First-principles data

Crystal  Space group  Case  Method  Remark  ⁹¹Zr anisotropic hyperfine coupling constant b (A∥ = a + 2b) [MHz]
monoclinic ZrO$_2$  -  Ge-for-Zr substitution complexed with a Ga-for-Zr substitution, charge 0, spin 1/2, about C1 symmetry, nucleus: Zr with 7 O at 2.07 to 2.24 Å, 3.89 Å from the atom with the most spin  DFT-HSE06  a lower, rearranged state exists; the isotropic part lacks core polarization  -1.18
ordered Hf$_{0.5}$Zr$_{0.5}$O$_2$  Pc, monoclinic  Co-for-Hf substitution, polar orthorhombic phase, Hf and Zr in alternate (001) planes, charge 0, spin 5/2, about C1 symmetry, nucleus: Zr with 7 O at 2.05 to 2.29 Å, 3.65 Å from the atom with the most spin  DFT-HSE06  hardly checked against measurements for such a metal; a lower, rearranged state exists; the isotropic part lacks core polarization  -0.44